Calculated properties

Crystal, Space group, Functional, Result, experiment
silver tetraiodobismuthate (AgBiI4), "Imma, no. 74", DFT (r2SCAN), electron effective mass 0.40 m_e, -
defect chalcopyrite CdGa2Se4, I-4, DFT (PBEsol), calculated smallest direct gap 1.381 eV, "smallest direct gap = 2.41 eV (direct, optical absorption)"